With TASK on r2SCAN geometries, we obtain for 4H-SiC (P63mc) doped with sulfur to 1.3×10²¹ cm⁻³ (2.78% of the carbon sites) (periodic array of neutral dopants, site beside 4 Si (hexagonal), at the undoped r2SCAN lattice, site symmetry m, no spin-orbit coupling) (remark: not checked against measurements; another form is close in energy, and other methods may prefer it; one dopant per cell can't show mixed charge states) a number of mobile carriers per dopant in the bands of the host of 0.00.